DFT results

| formula | symmetry | functional | remark | energy of mixing from SrGe2P2 and BaGe2P2 in the R-3m structure [meV/atom] |
|---|---|---|---|---|
| ordered Ba0.5Sr0.5Ge2P2 | P2/m, monoclinic | optB88-vdW | doubtful: it includes the strain energy of another functional's geometry | 1.975 |